Calculated properties

[r2SCAN meta-GGA] amorphous InGaZnO4 quenched at 270 K/ps, O atom (bonded to 2 In and 1 Ga; 3.07 Å from the defect) at interstitial H (charge +1; as a hydroxyl; nearest metals Zn at 2.6 Å, In at 2.6 Å, In at 2.7 Å, Ga at 3.4 Å and Ga at 3.4 Å) (remark: such values missed their lab check; a learned potential made the glass): C_Q (e²qQ/h) of ¹⁷O = 5.51 MHz, EFG asymmetry parameter η = 0.13
[HSE06 on r2SCAN geometries] amorphous In-Ga-Zn oxide (In:Ga:Zn = 4:2:3), O atom (bonded to 3 In; 3.92 Å from the defect) at interstitial H (charge -1; as a hydroxyl; nearest metals Ga at 2.2 Å, Zn at 2.2 Å, Ga at 2.5 Å, Zn at 2.6 Å and In at 3.1 Å) (remark: such values missed their lab check; a learned potential made the glass; metals trap two of the electrons, and in HSE06 such forms are almost never as stable as charge +1; includes a lasting rearrangement of the glass): C_Q (e²qQ/h) of ¹⁷O = 5.61 MHz
[HSE06 on r2SCAN geometries] amorphous In-Ga-Zn oxide (In:Ga:Zn = 5:1:3), O atom (neighbours In at 2.08 Å (which has 5 O), In at 2.16 Å (6 O), In at 2.19 Å (5 O), In at 2.33 Å (6 O); 2.54 Å from the defect) at an O vacancy (charge 0; the missing O was bonded to 3 In and 1 Zn; nearest metals Zn at 1.6 Å, In at 2.0 Å, In at 2.2 Å, In at 2.4 Å and In at 3.6 Å) (remark: such values missed their lab check; a learned potential made the glass; it may ionize in a larger cell; the sign means little, as η is near 1): C_Q (e²qQ/h) of ¹⁷O = 2.60 MHz, EFG asymmetry parameter η = 1
[r2SCAN with semicore states] amorphous In-Ga-Zn oxide (In:Ga:Zn = 3:1:2), O atom (bonded to 3 In and 1 Zn at 2.07 to 2.36 Å), defect-free, quenched sample 5 (remark: such values missed their lab check; a learned potential made the glass): C_Q (e²qQ/h) of ¹⁷O = -3.06 MHz